Simulation summary

With DFT-HSE06, we obtain for trigonal MgLaNi$_{2}$As$_{2}$(10$\bar{1}$0) [No. 164] (slab thickness = 10.7 Å) a theoretical band-gap energy of 0.00 eV.
With r2SCAN+SOC, we obtain for a neutral Cu-on-Au antisite (next to 2 Au and 10 Cu) in Au3Cu7 [P-1] (30-atom cell, Cu-rich) (remark: doubtful: it includes the strain energy of another functional's geometry) a formation energy of 0.11 eV.